Computed values

Crystal; Symmetry; System; Functional; Result
ZnLi2SiS4; I-4, no. 82; -; r2SCAN; formation energy -1.2 eV/atom
Ca2RhZn6; P-3m1; (10-10) surface; r2SCAN; "adsorption energy of H by r2SCAN -0.23 eV; adsorption energy of CO by r2SCAN -1.178 eV; adsorption energy of H less that of CO by r2SCAN 0.95 eV"
(10-2) La4Ca3O9 surface; Cc, no. 9; -; r2SCAN; surface energy 1.1 J/m2
MgZrO3; R3c; -; r2SCAN; calculated band gap 5.3 eV
Zr3Sb; I-4, no. 82; -; r2SCAN; volume 23 Å³/atom
In3O4; Fd-3m; -; r2SCAN; "density 6.82 g/cm³; energy above competing phases 116 meV/atom; cohesive energy 4.28 eV/atom; states at Fermi level 0.19 per eV per atom"
AgGe2Te3; Immm, no. 71; -; r²SCAN+rVV10; volume 25 Å³/atom
Sc5Sb4S; I4/mmm, no. 139; -; r2SCAN; bulk modulus 73 GPa